wurtzite AlN co-doped with Mg (16.7% of cation sites) and Si (16.7% of cation sites), single-domain (0001) epitaxial film, 0% biaxial strain, alloy modeled by one Al$_{32}$Mg$_8$Si$_8$N$_{48}$ SQS by r2SCAN (remark: not checked against measurements) → elastic tensor component C$_{11}$ 374 GPa, elastic tensor component C$_{12}$ 130 GPa, elastic tensor component C$_{13}$ 103 GPa, elastic tensor component C$_{33}$ 347 GPa, elastic tensor component C$_{44}$ 114 GPa
wurtzite Al0.67Sc0.33N with Ga on 16.7% of the cation sites, (0001) film at +2% biaxial strain, one quasi-random Al24Sc16Ga8N48 cell, single domain by PBEsol (remark: not checked against measurements) → elastic tensor component C$_{11}$ 276 GPa, elastic tensor component C$_{12}$ 136 GPa, elastic tensor component C$_{13}$ 125 GPa, elastic tensor component C$_{33}$ 153 GPa, elastic tensor component C$_{44}$ 103 GPa
La–Sc co-doped polar o-phase Hf$_{0.5}$Zr$_{0.5}$O$_2$ (Pca2_1) with La on 6.25% and Sc on 6.25% of cation sites, compensated by vacancies on 3.12% of O sites, 0 GPa, Hf$_{14}$Zr$_{14}$La$_2$Sc$_2$O$_{62}$ quasirandom supercell, single configuration, single domain, 1-axis on the long axis, 3-axis on the polarization vector as defined from cubic fluorite by PBEsol (remark: not checked against measurements; the polar phase is strongly distorted) → elastic tensor component C$_{11}$ 305 GPa, elastic tensor component C$_{22}$ 378 GPa, elastic tensor component C$_{33}$ 377 GPa, elastic tensor component C$_{23}$ 132 GPa, elastic tensor component C$_{13}$ 111 GPa, elastic tensor component C$_{12}$ 128 GPa
HfO$_2$, polar orthorhombic phase (Pca21), biaxially strained (+3%) (011) film, monodomain state, direction 1 the long axis and direction 3 the polar axis, with P measured from fluorite by LDA (remark: not checked against measurements) → elastic tensor component C$_{11}$ 279 GPa, elastic tensor component C$_{22}$ 368 GPa, elastic tensor component C$_{33}$ 368 GPa, elastic tensor component C$_{23}$ 112 GPa, elastic tensor component C$_{13}$ 72 GPa, elastic tensor component C$_{12}$ 102 GPa
HfO$_2$:Gd (Pca2₁, 6.25% cation-site substitution, 1.56% of O sites vacant for charge balance), Hf$_{30}$Gd$_2$O$_{63}$ SQS (one configuration), (111) film, in-plane strain -2% biaxial, single domain, long axis labelled 1, polarization axis labelled 3 with its sense taken from the fluorite parent by r²SCAN+rVV10 (remark: not checked against measurements) → elastic tensor component C$_{11}$ 427 GPa, elastic tensor component C$_{22}$ 407 GPa, elastic tensor component C$_{33}$ 396 GPa, elastic tensor component C$_{23}$ 140 GPa, elastic tensor component C$_{13}$ 142 GPa, elastic tensor component C$_{12}$ 179 GPa
wurtzite GaN co-doped with Zn (33.3% of cation sites) and Ta (16.7% of cation sites), zero pressure, one Ga$_{24}$Zn$_{16}$Ta$_8$N$_{48}$ SQS, single-domain state by LDA (remark: not checked against measurements) → elastic tensor component C$_{11}$ 286 GPa, elastic tensor component C$_{12}$ 136 GPa, elastic tensor component C$_{13}$ 112 GPa, elastic tensor component C$_{33}$ 253 GPa, elastic tensor component C$_{44}$ 68 GPa
Sc/Ta co-substituted Pca2₁ Hf$_{0.5}$Zr$_{0.5}$O$_2$ (Sc on 6.25% of cation sites, Ta on 6.25% of cation sites), 0 GPa, Hf$_{14}$Zr$_{14}$Sc$_2$Ta$_2$O$_{64}$ quasirandom supercell, single configuration, single domain, 1-axis on the long axis, 3-axis on the polarization vector as defined from cubic fluorite by r2SCAN (remark: not checked against measurements) → elastic tensor component C$_{11}$ 358 GPa, elastic tensor component C$_{22}$ 398 GPa, elastic tensor component C$_{33}$ 391 GPa, elastic tensor component C$_{23}$ 128 GPa, elastic tensor component C$_{13}$ 101 GPa, elastic tensor component C$_{12}$ 136 GPa
Hf$_{0.5}$Zr$_{0.5}$O$_2$:Al (Pca2₁, 12.5% cation-site substitution, 3.12% of O sites vacant for charge balance), Hf$_{14}$Zr$_{14}$Al$_4$O$_{62}$ SQS (one configuration), (111) film, in-plane strain 0% biaxial, single domain, long axis labelled 1, polarization axis labelled 3 with its sense taken from the fluorite parent by r²SCAN+rVV10 (remark: not checked against measurements; the polar phase is strongly distorted; a more distorted form of the stress-free polar phase is lower; linear only in small strains) → elastic tensor component C$_{11}$ 306 GPa, elastic tensor component C$_{22}$ 376 GPa, elastic tensor component C$_{33}$ 355 GPa, elastic tensor component C$_{23}$ 121 GPa, elastic tensor component C$_{13}$ 94 GPa, elastic tensor component C$_{12}$ 124 GPa